Crystal  Space group  Case  Method  Remark  Result
Sb4AlNAs4  I-4  -  AM05  -  density of states N(E) averaged over approximately EF ± 0.2 eV 0.194 states/eV per atom
Au2MgZnAs2  P-4m2  -  GAM  doubtful: it relaxed to a cell whose proportions differ from the given one's by over 8%  density of states N(E) averaged over approximately EF ± 0.2 eV 0.224 states/eV per atom
LaPdGa2Si  Imm2  -  r²SCAN  -  density of states N(E) averaged over approximately EF ± 0.2 eV 0.242 states/eV per atom; Drude plasma energy ħω_p averaged over directions 3.925 eV; direction-averaged resistivity scaling figure of merit (ρ0λ) 22.54 10⁻¹⁶ Ω m²
Zr6PtAg  Pm-3  -  r2SCAN+SOC  -  density of states N(E) averaged over approximately EF ± 0.2 eV 1.043 states/eV per atom
YSc3  P6_3/mmc  -  HISS  -  density of states N(E) averaged over approximately EF ± 0.2 eV 1.536 states/eV per atom
NbMo2C  Cmcm  -  r2SCAN+SOC  -  density of states N(E) averaged over approximately EF ± 0.2 eV 0.571 states/eV per atom
Zr4CN3  R-3m  pressurized to 6 GPa  r²SCAN  -  density of states N(E) averaged over approximately EF ± 0.2 eV 0.289 states/eV per atom
VRh3  Pm-3m  -2.4% strain applied along the [001] axis  LDA  -  density of states N(E) averaged over approximately EF ± 0.2 eV 0.587 states/eV per atom; Fermi-surface average of vF 4.957 10⁵ m/s; strain energy 8.075 meV/atom; uniaxial stress σ (positive in tension) -8.371 GPa
Sc4As3S  Cmmm  +2% equibiaxial strain in (001), other strain components zero  r2SCAN+SOC  -  density of states N(E) averaged over approximately EF ± 0.2 eV 0.247 states/eV per atom; strain energy 10.92 meV/atom; avg. in-plane stress (+ = tension) 4.196 GPa
LaZrCo2Si2  P-3m1  -3% equibiaxial strain in (0001), other strain components zero  OFR2  -  density of states N(E) averaged over approximately EF ± 0.2 eV 0.838 states/eV per atom
Mg3Pt2AuGa3  P-62m  -  HSEsol  doubtful  density of states N(E) averaged over approximately EF ± 0.2 eV 0.294 states/eV per atom
YHfCu2  P4/mmm  -  PBEsol  -  density of states N(E) averaged over approximately EF ± 0.2 eV 1.170 states/eV per atom; Fermi-surface average of vF 2.476 10⁵ m/s; VRH shear modulus G 38.84 GPa; Young's modulus E in the Hill approximation 103.2 GPa; second-order elastic constant C11 133.9 GPa; second-order elastic constant C12 86.30 GPa
PtPO2F6  Cmmm  -  rVV10  -  density of states N(E) averaged over approximately EF ± 0.2 eV 0.507 states/eV per atom; spin polarization near the Fermi level -89.34 %; largest single-site spin moment (m_max) 0.380 μ_B
LaMn2Ga2  I4/mmm  -  r2SCAN+SOC  not the ground state  density of states N(E) averaged over approximately EF ± 0.2 eV 0.603 states/eV per atom; largest single-site spin moment (m_max) 3.928 μ_B; maximum absolute local orbital moment 0.003 μ_B
In2Te  C2/m  -  r²SCAN  doubtful  density of states N(E) averaged over approximately EF ± 0.2 eV 0.351 states/eV per atom
Ra2YMoO6  Fm-3m  (001)-plane biaxial strain: -0.75%  HSE06  -  density of states N(E) averaged over approximately EF ± 0.2 eV 0.317 states/eV per atom; strain energy 1.686 meV/atom; avg. in-plane stress (+ = tension) -2.441 GPa